Calculated properties

At the r2SCAN level, the (010) surface of ZnBeSe2 (space group Pna21) (Se termination above ZnBe, pattern: 1 of 2 that end so) shows a specific surface energy of 0.42 J/m2.